Computed values

A Zn atom (bonded to 5 O; to 4 O without the defect; 2.38 Å from the defect) at interstitial H (charge +1; as a hydroxyl; nearest metals Zn at 2.4 Å, Ga at 2.4 Å, In at 2.4 Å, Zn at 2.6 Å and In at 2.7 Å) in amorphous mixed oxide of indium, gallium and zinc in the atomic proportions 2:1:3 was studied in LAK on r2SCAN geometries (remark: such values missed their lab check; a learned potential made the glass; includes a lasting rearrangement of the glass), where its C_Q (e²qQ/h) of ⁶⁷Zn equals 25.9 MHz.

A Zn atom (bonded to 4 O at 1.91 to 2.14 Å) in amorphous Ga-Zn oxide (Ga:Zn = 1:2) (defect-free, quenched sample 5) was studied in r2SCAN with semicore states (remark: such values missed their lab check; a learned potential made the glass), where its C_Q (e²qQ/h) of ⁶⁷Zn equals 25.2 MHz.

A Zn atom (bonded to 4 O at 1.93 to 2.02 Å) in amorphous mixed oxide of indium, gallium and zinc in the atomic proportions 1:3:6 (defect-free, quenched sample 6) was studied in r2SCAN with semicore states (remark: such values missed their lab check; a learned potential made the glass; the sign means little, as η is near 1), where its C_Q (e²qQ/h) of ⁶⁷Zn equals 16.0 MHz.

A Zn atom (bonded to 4 O at 1.94 to 2.10 Å) in amorphous In-Zn oxide (In:Zn = 1:1) (defect-free, quenched sample 5) was studied in LAK on r2SCAN geometries (remark: such values missed their lab check; a learned potential made the glass), where its C_Q (e²qQ/h) of ⁶⁷Zn equals 20.1 MHz.

A Zn atom (bonded to 4 O; 2.74 Å from the defect) at interstitial H (charge -1; as a hydroxyl; nearest metals Zn at 2.4 Å, Zn at 2.4 Å, In at 2.6 Å, Zn at 2.7 Å and In at 2.9 Å) in amorphous In-Zn oxide (In:Zn = 1:5) was studied in r2SCAN meta-GGA (remark: such values missed their lab check; a learned potential made the glass; it may ionize in a larger cell; metals trap two of the electrons, and in HSE06 such forms are almost never as stable as charge +1), where its C_Q (e²qQ/h) of ⁶⁷Zn equals 18.4 MHz and its quadrupolar asymmetry parameter ηQ equals 0.32.

Within HSE06 on r2SCAN geometries, a Zn atom (bonded to 4 O; 3.43 Å from the defect) at interstitial H (charge -1; as H on metal; nearest metals Zn at 1.9 Å, In at 1.9 Å, Zn at 1.9 Å, Zn at 3.2 Å and Zn at 3.2 Å) in amorphous In-Zn oxide (In:Zn = 1:2) (remark: such values missed their lab check; a learned potential made the glass; usually not the lowest form at this charge; includes a lasting rearrangement of the glass; the sign means little, as η is near 1) is found to have a C_Q (e²qQ/h) of ⁶⁷Zn of -10.8 MHz.

A Zn atom (bonded to 4 O; to 5 O without the defect; 2.56 Å from the defect) at an O vacancy (charge +2; the missing O was bonded to 1 In, 1 Ga and 2 Zn; nearest metals Zn at 2.6 Å, In at 2.6 Å, Ga at 2.7 Å, Zn at 2.8 Å and Ga at 3.2 Å) in amorphous mixed oxide of indium, gallium and zinc in the atomic proportions 1:1:4 was studied in LAK on r2SCAN geometries (remark: such values missed their lab check; a learned potential made the glass), where its C_Q (e²qQ/h) of ⁶⁷Zn equals 29.3 MHz.

A Zn atom (bonded to 4 O; 3.16 Å from the defect) at an O vacancy with one H 4.4 Å away (charge +1; as H on metal; the missing O was bonded to 2 Ga and 1 Zn; the metals nearest to the vacant site are Ga at 1.8 Å, Ga at 2.0 Å, Zn at 2.7 Å, Zn at 2.9 Å and Zn at 3.2 Å) in melt-quenched amorphous InGaZnO4 (quench rate 3 K/ps) was studied in r2SCAN meta-GGA (remark: such values missed their lab check; a learned potential made the glass), where its C_Q (e²qQ/h) of ⁶⁷Zn equals -18.7 MHz and its quadrupolar asymmetry parameter ηQ equals 0.74.

Within r2SCAN meta-GGA, a Zn atom (bonded to 4 O; 3.95 Å from the defect) at interstitial H (charge -1; as a hydroxyl; nearest metals Ga at 2.5 Å, Ga at 2.5 Å, Ga at 2.5 Å, Zn at 2.6 Å and Ga at 3.2 Å) in a-GaZnO (Ga:Zn = 5:1) (remark: such values missed their lab check; a learned potential made the glass; metals trap two of the electrons) is found to have a C_Q (e²qQ/h) of ⁶⁷Zn of -17.1 MHz and a quadrupolar asymmetry parameter ηQ of 0.85.

A Zn atom (bonded to 4 O; 2.35 Å from the defect) at interstitial H (charge +1; as a hydroxyl; nearest metals Zn at 2.3 Å, Zn at 2.4 Å, Zn at 2.6 Å, In at 2.8 Å and Zn at 3.0 Å) in amorphous In-Ga-Zn oxide (In:Ga:Zn = 5:1:3) was studied in HSE06 on r2SCAN geometries (remark: such values missed their lab check; a learned potential made the glass; the sign means little, as η is near 1), where its C_Q (e²qQ/h) of ⁶⁷Zn equals -22.7 MHz.

A Zn atom (bonded to 3 O; 3.47 Å from the defect) at interstitial H (charge -1; as H on metal; nearest metals Zn at 1.7 Å, Zn at 1.8 Å, Zn at 2.8 Å, Zn at 3.3 Å and Zn at 3.4 Å) in a-GaZnO (Ga:Zn = 1:5) was studied in r2SCAN meta-GGA (remark: such values missed their lab check; a learned potential made the glass; usually not the lowest form at this charge), where its C_Q (e²qQ/h) of ⁶⁷Zn equals 48.2 MHz and its quadrupolar asymmetry parameter ηQ equals 0.17.

A Zn atom (bonded to 5 O at 1.95 to 2.09 Å) in amorphous mixed oxide of indium, gallium and zinc in the atomic proportions 2:1:2 (defect-free, quenched sample 5) was studied in LAK on r2SCAN geometries (remark: such values missed their lab check; a learned potential made the glass), where its C_Q (e²qQ/h) of ⁶⁷Zn equals -6.2 MHz.